First-principles data

crystal; symmetry; system; theory; result
CuRh3; Pm-3m; -; PET-MAD-S 1.6 (machine-learned potential); "polycrystalline shear wave velocity 2.756 km s⁻¹; θD from elastic constants 387.6 K"
ordered PbS0.5Se0.5; C2/m; substitutional aluminum impurity at the lead site (Al_Pb) (next to 2 S and 4 Se), dopant: Al, 12.5%; r2SCAN; "cell parameter a 14.00 Å; b 4.220 Å; unit cell dimension c 7.385 Å; average distance from the dopant site to its 6 nearest neighbors 2.629 Å; relative change in mean atomic volume -4.024 %"